Computed values

LDA+SOC gives a nanosheet of InS a calculated direct gap Eg,dir of 1.831 eV.
PBEsol predicts that InAlN2 (P3m1) has a theoretical density of 5.463 g/cm^3, a mean nearest-neighbour distance of 1.953 Å, a unit-cell edge length a of 3.307 Å, a cell length c of 5.449 Å and an average bond length from In to its 4 closest atoms of 2.115 Å.